Formula  Symmetry  Method  Cell volume per atom [A^3/atom]
YRhAu2  P4/mmm  hybrid DFT (HSE06)  18.0